DFT results

NbZrO4F (Cc) / r2SCAN, static, by perturbation theory / powder-averaged static d 5.762 pm/V / largest static d for like polarisations 12.58 pm/V